First-principles data

Formula & System & Functional & Remark & Result \\
\hline
the reaction SiCl* + H* → HCl* + Si* on Rh(211) & - & harmonic transition-state theory on RPBE//rev-vdW-DF2 & a lower path, on which other bonds change too, may exist; the path's real top is probably higher; probably too high; only an estimate, as no saddle converged; a reactant or product has no intact minimum & log10 of the forward rate constant in s⁻¹ (200 °C, per site at unit coverages) -11.8; log10 of the forward rate constant in s⁻¹ (300 °C, per site at unit coverages) -7.2; log10 of the forward rate constant in s⁻¹ (400 °C, per site at unit coverages) -3.9 \\
the reaction (CH3)2NNH2* → N(CH3)2* + NH2* on Ir(111) precovered with 3.1 acac per nm² & 1.61 nm² cell, acac: acetylacetonate & harmonic transition-state theory on optB88-vdW//rev-vdW-DF2 & the same calculation in rev-vdW-DF2 missed its lab check on clean surfaces' barriers; the layer has a lower arrangement that the search missed; the layer rearranges into a higher form than its reference, and a lower one may exist; the search may have missed a lower arrangement of the layer; may be too fast, as any rise to the separated fragments isn't counted & log10 of the forward rate constant in s⁻¹ (200 °C) 6.3; log10 of the forward rate constant in s⁻¹ (300 °C) 7.0; log10 of the forward rate constant in s⁻¹ (400 °C) 7.5 \\
the reaction MoO2(acac)2* → MoO2(acac)* + acac* on Mo(110) precovered with 9.1 NH per nm² & 1.75 nm² cell, acac: acetylacetonate & harmonic transition-state theory on RPBE//rev-vdW-DF2 & the layer rearranges into a higher form than its reference, and a lower one may exist; the layer has a lower arrangement that the search missed; the barrier may be too high, as the path starts above the reactants' lowest state; only an estimate, as no saddle converged; may be too fast, as any rise to the separated fragments isn't counted & log10 of the forward rate constant in s⁻¹ (200 °C) -7.9; log10 of the forward rate constant in s⁻¹ (300 °C) -4.0; log10 of the forward rate constant in s⁻¹ (400 °C) -1.3 \\
transfer of one hydrogen atom from CH3OH* to the surface, leaving CH3O*, on Ru(10-15) initially covered with 1.8 Cp rings/nm² & A = 1.69 nm² & harmonic transition-state theory on RPBE//rev-vdW-DF2 & - & log10 of the forward rate constant in s⁻¹ (200 °C) 8.7; log10 of the forward rate constant in s⁻¹ (300 °C) 9.5; log10 of the forward rate constant in s⁻¹ (400 °C) 10.0; log10 of the backward rate constant in s⁻¹ (300 °C, per site at unit coverages) 1.5 \\
the reaction AlH(CH3)F* → AlH(CH3)* + F* on Al/Ru-terminated RuAl(110) & - & harmonic transition-state theory on r²SCAN+rVV10//rev-vdW-DF2 & the same calculation in rev-vdW-DF2 missed its lab check on barriers; the slab's lower magnetic state isn't used & log10 of the forward rate constant in s⁻¹ (200 °C) 8.4; log10 of the forward rate constant in s⁻¹ (300 °C) 9.4; log10 of the forward rate constant in s⁻¹ (400 °C) 10.1; log10 of the backward rate constant in s⁻¹ (300 °C, per site at unit coverages) 13.1; log10 of the reaction probability per collision from the gas (300 °C) 0.0 \\
reaction Ti(cyclo[CCHCHCHCHCH])(C6H6)* → Ti(C6H6)* + cyclo[CCHCHCHCHCH]* on Si/Ti-terminated C54-TiSi2(131) (axes a < b < c) & - & harmonic transition-state theory on r²SCAN+rVV10//rev-vdW-DF2 & the same calculation in rev-vdW-DF2 missed its lab check on barriers & log10 of the forward rate constant in s⁻¹ (200 °C) 4.0; log10 of the forward rate constant in s⁻¹ (300 °C) 5.5; log10 of the forward rate constant in s⁻¹ (400 °C) 6.6; log10 of the backward rate constant in s⁻¹ (300 °C, per site at unit coverages) 3.7 \\